{"compound": "hexagonal SiC (4H, P6₃mc) containing 7.6×10²⁰ Bi atoms/cm³ in place of 1.56% of the C atoms", "system": "charge-neutral periodic doping, hexagonal site bonded to 4 silicon atoms, cell fixed to the undoped r2SCAN lattice, dopant site symmetry 3m, no spin-orbit interaction", "method": "TASK on r²SCAN geometries", "remark": "not checked against measurements; another form is close in energy, and other methods may prefer it; the valence band edge is ill-defined", "calculated mean energy of the impurity band in the gap (above the valence band edge) [eV]": 0.34, "calculated bottom of the impurity band in the gap (above the valence band edge) [eV]": 0.04, "calculated top of the impurity band in the gap (above the valence band edge) [eV]": 0.59, "filling of the impurity band in the gap [%]": 100, "share on Bi of the impurity band in the gap [%]": 28, "share on Bi's neighbors of the impurity band in the gap [%]": 13}
{"compound": "Se-doped SiGe (F-43m, 6.25% of Ge sites substituted, 1.5×10²¹ cm⁻³)", "system": "chemically ordered alloy, periodic neutral impurities, r2SCAN lattice of the undoped host, spin-orbit coupling neglected", "method": "HSE06 on r²SCAN geometries", "remark": "not checked against measurements; its carriers are neither clearly free nor bound", "calculated mean energy of the impurity band in the gap (above the valence band edge) [eV]": 0.94, "calculated bottom of the impurity band in the gap (above the valence band edge) [eV]": 0.49, "calculated top of the impurity band in the gap (above the valence band edge) [eV]": 1.29, "filling of the impurity band in the gap [%]": 100, "share on Se of the impurity band in the gap [%]": 12, "share on Se's neighbors of the impurity band in the gap [%]": 32}
{"compound": "SiGe (F-43m) with Se on 1.56% of the Si sites (3.7×10²⁰ cm⁻³)", "system": "ordered alloy, periodic array of neutral dopants, at the undoped r2SCAN lattice, site symmetry -43m, no spin-orbit coupling", "method": "LAK on r²SCAN geometries", "remark": "not checked against measurements; its carriers are neither clearly free nor bound", "calculated mean energy of the impurity band in the gap (above the valence band edge) [eV]": 0.92, "calculated bottom of the impurity band in the gap (above the valence band edge) [eV]": 0.56, "calculated top of the impurity band in the gap (above the valence band edge) [eV]": 1.03, "filling of the impurity band in the gap [%]": 98, "share on Se of the impurity band in the gap [%]": 12, "share on Se's neighbors of the impurity band in the gap [%]": 44}